DFT results

crystal, symmetry, case, theory, remark, result
Lu5In3O, I4/mcm, -, r2SCAN, -, plasma energy ħω_p along a 1.5 eV; plasma energy along the c axis 1.8 eV
Y3PdAl3Si2, P-62m, -, r2SCAN, -, ρa(300 K) 44 micro-ohm cm; ρc(300 K) 63 micro-ohm cm
Zr3Cu, P4/mmm, at 300 K, r2SCAN, -, wavenumber below which vibrational modes carry 50% of the heat current 78 cm^-1; wavenumber below which vibrational modes carry 90% of the heat current 157 cm^-1
In2Sn3S7, P2_1/m, holes, HSE06+SOC, -, thermoelectric power (TEP) at 600 K with doping of 1e+18 per cubic centimetre 577 μV/K; thermoelectric power (TEP) at 600 K with doping of 1e+19 per cubic centimetre 379 μV/K; thermoelectric power (TEP) at 600 K with doping of 1e+20 per cubic centimetre 187 μV/K; thermoelectric power (TEP) at 600 K with doping of 1e+21 per cubic centimetre 55 μV/K
β-GaS, P6_3/mmc, at 600 K, r2SCAN+rVV10, -, a-axis phonon thermal conductivity κph 18 W m⁻¹ K⁻¹; lattice thermal conductivity along the b axis 18 W m⁻¹ K⁻¹; κph ∥ c 1.4 W m⁻¹ K⁻¹
wolframite-type MnMoO4, P2/c, -, r2SCAN+U, -, specific heat cv at 298 K 0.524 J/(g K)
In2Ga3As3S3, Pmm2, -, r2SCAN+rVV10, -, In-projected mean phonon frequency 122 cm^-1; Ga-projected mean phonon frequency 179 cm^-1; As-projected mean phonon frequency 189 cm^-1; S-projected mean phonon frequency 237 cm^-1
Ba3MgIr2O9, P-3m1, at 300 K, r2SCAN, "metallic, and in good metals electrons carry most of the heat; the lattice part leaves out scattering by electrons, so may be too high", phonon thermal conductivity 6.3 W m⁻¹ K⁻¹; lattice thermal conductivity κ_pure of isotopically pure material 6.3 W m⁻¹ K⁻¹; κ_lat (grain size 100 nm) 4.2 W m⁻¹ K⁻¹; phonon thermal diffusivity 2.4 mm²/s; volumetric specific heat at constant volume 2.59 MJ/(m³ K); heat-capacity-weighted anharmonic phonon linewidth as a percentage of frequency 2.1
Sn2Se3, P-3m1, -, r2SCAN, -, total e–ph coupling constant 0.74; partial λ of the lowest three phonon branches relative to λ_tot 43 %; superconducting Tc 2.7 K; anisotropic Tc 2.9 K; McMillan superconducting critical temperature 3.0 K; Allen–Dynes Tc 3.1 K
CaAl2Si2O8, P-3c1, at 300 K, r2SCAN, -, cubic anharmonic force as a percentage of the harmonic force at classical thermal displacements 13; percent of heat-carrying phonon scattering due to four-phonon processes 6; coherence contribution to lattice thermal conductivity in percent 4
tetragonal AgI, P4/nmm, -, r2SCAN+rVV10, -, average second-order on-site IFC of Ag atoms 33 N/m; average second-order on-site IFC of I atoms 61 N/m
MgBeTe2, I-42d, -, r2SCAN+rVV10 and r2SCAN, -, "maximum thickness-shear-mode (TSM) coupling coefficient k² 0.1 %; highest e31,f under substrate clamping 0.08 C/m²; maximum harvesting FOM (e31,f)²/(ε_0ε_r) 0.1 GPa"
paraelectric LiNbO3, -, n-type conduction, HSE06+SOC, -, maximum power factor divided by relaxation time at 300 K 33 ×10¹⁰ W/(m K² s); maximum power factor divided by relaxation time at 600 K 78 ×10¹⁰ W/(m K² s); maximum power factor divided by relaxation time at 900 K 120 ×10¹⁰ W/(m K² s)
Zr2SnC MAX phase, -, -, r2SCAN, -, plasma frequency 4.9 eV; Fermi velocity vF (rms) 0.69 ×10⁶ m/s; electronic density of states N(EF) for both spin directions 0.36 per eV per atom; total e–ph coupling constant 0.35; transport electron-phonon coupling constant 0.40; λtr-weighted median phonon energy 18 meV
Sr2ZnSi2O7, P-421m, -, r2SCAN, -, "ωLO,max 1072 cm^-1"
15R-ZnS, -, -, r2SCAN, -, αV/3 at 1000 K 8.3 ×10⁻⁶ K⁻¹; αV/3 at 1300 K 8.4 ×10⁻⁶ K⁻¹
ordered Hg0.5Zn0.5Te, Pmn2_1, -, HSE06+SOC, -, undoped Seebeck coefficient at 600 K -420 μV/K; undoped Seebeck coefficient at 900 K -277 μV/K
AgInS2, R-3m, holes, r2SCAN+SOC, "The undoped crystal's own electrons and holes change the coefficient by 10 μV/K or more up to 10¹⁹ per cm³ at 600 K and up to 10²⁰ at 900 K, and the second set's often at heavier doping and lower temperature too. Those values, of which some even have their sign reversed, hang on the gap, and on giving electrons and holes the same relaxation time. r2SCAN usually makes a gap too narrow. HSE06 gives these bands a gap of 0.90 eV", thermoelectric power (TEP) at 600 K with doping of 1e+18 per cubic centimetre 29 μV/K; thermoelectric power (TEP) at 600 K with doping of 1e+19 per cubic centimetre 339 μV/K; thermoelectric power (TEP) at 600 K with doping of 1e+20 per cubic centimetre 349 μV/K; thermoelectric power (TEP) at 600 K with doping of 1e+21 per cubic centimetre 160 μV/K
NbCl4, C2/m, at 300 K, r2SCAN+rVV10, -, wavenumber below which vibrational modes carry 50% of the heat current 52 cm^-1; wavenumber below which vibrational modes carry 90% of the heat current 167 cm^-1
AgGa5Se8, P-42m, at 300 K, r2SCAN+rVV10, -, wavenumber below which vibrational modes carry 50% of the heat current 35 cm^-1; wavenumber below which vibrational modes carry 90% of the heat current 86 cm^-1
YMoB4, Pbam, -, r2SCAN+SOC, "The undoped crystal's own electrons and holes change the coefficient by 10 μV/K or more up to 10¹⁸ per cm³ at 300 K, up to 10¹⁹ at 600 K and up to 10²⁰ at 900 K, and the second set's often at heavier doping and lower temperature too. Those values, of which some even have their sign reversed, hang on the gap, and on giving electrons and holes the same relaxation time. r2SCAN usually makes a gap too narrow. HSE06 gives these bands a gap of 0.54 eV", undoped thermopower S at 300 K with relaxation time inversely proportional to the DOS 139 μV/K; undoped thermopower S at 600 K with relaxation time inversely proportional to the DOS 138 μV/K; undoped thermopower S at 900 K with relaxation time inversely proportional to the DOS 105 μV/K
Sc2TeSe2, Immm, -, r2SCAN, -, hole Fröhlich coupling constant 0.57; Frohlich parameter (electron) 0.79
Ca2CoTeO6, P21/c, -, r2SCAN+U, -, "Ca rms displacement from equilibrium along a, ⟨u_a²⟩^(1/2), at 298 K 0.081 Å; RMS atomic displacement (Ca, b axis, 298 K) 0.078 Å; 298 K rms displacement ⟨u_c²⟩^(1/2) of calcium atoms 0.084 Å; Co rms displacement from equilibrium along a, ⟨u_a²⟩^(1/2), at 298 K 0.070 Å; RMS atomic displacement (Co, b axis, 298 K) 0.072 Å; 298 K rms displacement ⟨u_c²⟩^(1/2) of cobalt atoms 0.068 Å"
Zn2NF, I-42d, -, r2SCAN, -, conduction-band Fröhlich electron–phonon coupling constant 1.37; electron polaron stabilization energy 54 meV; effective mass of the electron polaron 0.28 m₀; αh 4.76; hole-polaron binding energy Eb 199 meV; average longitudinal optical (LO) phonon energy 39 meV
SrSb2, P21/m, -, r2SCAN+SOC, "The undoped crystal's own electrons and holes change the coefficient by 10 μV/K or more up to 10¹⁹ per cm³ at 300 K, up to 10²⁰ at 600 K and up to 10²⁰ at 900 K, and the second set's often at heavier doping and lower temperature too. Those values, of which some even have their sign reversed, hang on the gap, and on giving electrons and holes the same relaxation time. r2SCAN usually makes a gap too narrow. HSE06 gives these bands a gap of 0.07 eV", Seebeck coefficient along the most conductive principal axis at 300 K without doping 36 μV/K; Seebeck coefficient along the most conductive principal axis at 600 K without doping -20 μV/K; Seebeck coefficient along the most conductive principal axis at 900 K without doping -38 μV/K; thermoelectric power of the undoped crystal along its second-best conducting axis at 300 K -40 μV/K; thermoelectric power of the undoped crystal along its second-best conducting axis at 600 K -58 μV/K; thermoelectric power of the undoped crystal along its second-best conducting axis at 900 K -77 μV/K
Ca2Mg5Si8O22F2, C2/m, electrons, HSE06+SOC, -, thermoelectric power (TEP) at 300 K with doping of 1e+18 per cubic centimetre -397 μV/K; thermoelectric power (TEP) at 300 K with doping of 1e+19 per cubic centimetre -207 μV/K; thermoelectric power (TEP) at 300 K with doping of 1e+20 per cubic centimetre -64 μV/K
AgGeF5, C2/c, -, r2SCAN, has imaginary modes; without LO-TO splitting, ω_max(Γ) 672 cm^-1
ZnBeSe2, I-42d, -, r2SCAN, signs depend on the cell's orientation, second-harmonic generation coefficient d14 11.0 pm/V
Ba3Se2S, P-3m1, electrons, r2SCAN+SOC, -, thermoelectric power (TEP) at 300 K with doping of 1e+18 per cubic centimetre -500 μV/K; thermoelectric power (TEP) at 300 K with doping of 1e+19 per cubic centimetre -304 μV/K; thermoelectric power (TEP) at 300 K with doping of 1e+20 per cubic centimetre -128 μV/K; thermoelectric power (TEP) at 300 K with doping of 1e+21 per cubic centimetre -33 μV/K
GeO, Pbcm, -, r2SCAN+rVV10, -, cell volume per atom 14.8 A^3/atom
KBH4, P4_2/nmc, -, r2SCAN, -, εs 4.5
HgMoO4, C2/c, at 300 K, r2SCAN, -, wavenumber below which vibrational modes carry 50% of the heat current 44 cm^-1; wavenumber below which vibrational modes carry 90% of the heat current 264 cm^-1